Simulation summary

Calculations on a nanosheet of Sb2Se2Te (R3m, no. 160) (3-layer) with HSE06@PBE yield a calculated electronic band gap of 0.26 eV.

With DFT-PBE, we obtain for a sheet of tolbachite (CuCl2) (C2/m) (1 layer) a maximum site-projected spin moment of 0.510 μ_B.

With DFT (r2SCAN), we obtain for P substituting for Se (site 7 of 7) in Ti4SSe7 (Pm) (1 in 28) (remark: doubtful: it includes the strain energy of another functional's geometry) a substitutional energy of 1.02 eV.

With DFT-PBE, we obtain for AlInGa6As8 (Pm) a calculated density of 4.931 g/cm3, a mean nearest-neighbour distance of 2.492 angstrom, an a-axis length of 7.100 angstrom, a b of 4.104 angstrom, a lattice constant c of 13.61 angstrom and a conventional-cell β of 100.1 deg.

With PBE+D3, we obtain for SnSi2S6 (C2, no. 5) an atomic volume of 23.6 Å³/atom.

Calculations on a NaNbO3(11-20) slab (R3c, no. 161) (d_slab = 11.0 Å) with HSE06@PBE yield an electron affinity (EA) of 3.25 eV.

Calculations on the (010) surface of MgZnO2 (Cm) (8.2 Å film) with DFT (r2SCAN) yield an electron affinity (EA) of 3.24 eV.

Calculations on a CdZnPF(11-20) slab (P-6m2, no. 187) (d_slab = 8.1 Å) with DFT (LDA) yield a surface energy of 0.39 J m⁻².

With vdW-DF2, we obtain for the (100) surface of Cu2Sb-type MnAlGe (P4/nmm) (5.8 Å film) a net magnetic moment μ of 0.84 μB/atom.

In experiments on PbTe (Fm-3m), the ionisation energy is 4.9 eV (photoemission threshold). With DFT-PBEsol, we obtain for the (001) surface of rock-salt PbTe (Fm-3m) (9.6 Å film) a VBM depth below vacuum of 4.55 eV.

Calculations on a neutral Pt vacancy in PtAu (P4/mmm) (32-atom cell, Pt-rich) with DFT (r2SCAN) yield a defect formation enthalpy ΔHf of 0.54 eV.

With DFT (r2SCAN), we obtain for a nanosheet of PbSeO3 a VBM depth below vacuum of 6.17 eV.

With vdW-DF2, we obtain for a thin film exposing the (111) face of Mo (approximately 8 Å thick, with Fe on the outermost Mo sites) a net magnetic moment μ of 0.48 μB/atom.

Calculations on bismuth at the silicon position in Mg2TiSiO6 (R3, no. 146) (1 of 4 replaced) with DFT-PBE yield a total spin moment per cell of 1 μ_B and a maximum site-projected spin moment of 0.171 μ_B.

Calculations on a RuIrGeSi(110) slab (P4mm, no. 99) (d_slab = 6.2 Å) with AM05 yield a calculated electronic band gap of 0.00 eV.

Calculations on the (100) surface of SnSi2Ge3 (I-4m2) (4.0 Å film, hydrogen-capped) with GLLB-SC yield a calculated electronic band gap of 2.26 eV.

Calculations on the (010) surface of HgP4 (P21/c) (7.8 Å film) with DFT (LDA) yield an electron affinity (EA) of 4.69 eV.

Calculations on the (100) surface of Y3Al2 (P42/mnm) (4.1 Å film) with DFT-PBE yield a surface energy of 1.22 J m⁻².

Calculations on a nanosheet of TaSn2S3Se3 with DFT-PBE yield a DOS within ~0.4 eV of EF of 0.245 states/eV per atom.

Calculations on YGa3 (P63/mmc, no. 194) with DFT-PBEsol yield a DOS within ~0.4 eV of EF of 0.274 states/eV per atom.

Calculations on a neutral yttrium vacancy in YB4 (P4/mbm, no. 127) (40 atoms per supercell) with DFT (r2SCAN) yield a mean outward relaxation of the nearest neighbours around the defect of 0.001 angstrom and a largest displacement of a host atom of 0.079 angstrom.

With PBE+rVV10L, we obtain for a nanosheet of ZrSnS2Se2 (P2/m, no. 10) (2-layer) (remark: doubtful) a DOS within ~0.2 eV of EF of 0.143 states/eV per atom.

With DFT-PBE, we obtain for TiGe3As4O2 (P1, no. 1) (remark: doubtful) a static relative permittivity of 31.0.

With DFT-PBE, we obtain for a Ni2ZnCu(110) slab (Fm-3m, no. 225) (d_slab = 6.0 Å) (remark: doubtful: it includes the strain energy of another functional's geometry) a surface energy of 1.66 J m⁻².